We ran r2SCAN on kappa-Hf9Mo4Fe and found that its calculated band gap is 0.0 eV. We ran r2SCAN+rVV10 on Pd4Se in P-421c and found that its bulk modulus B0 is 160 GPa.